(NH₄)₂SrFe(CN)₆ [P2₁/c] was studied in HSE06 hybrid DFT, where its electronic permittivity equals 2.62, its refractive index equals 1.62, its birefringence equals 0.011, its reflectance below the gap equals 0.056 and its electronic polarisability equals 24.7 Å³ per formula unit. Within r2SCAN meta-GGA, MgSc2O4 [Fd-3m] (at 600 K) is found to have a lattice thermal conductivity of 10 W/(m K), an isotopically pure lattice thermal conductivity of 10 W/(m K), a lattice thermal conductivity in 100 nm grains of 6.7 W/(m K), a lattice thermal diffusivity of 3.2 mm²/s, an isochoric heat capacity of 3.21 MJ/(m³ K) and a heat capacity weighted anharmonic linewidth percent of frequency of 2.7.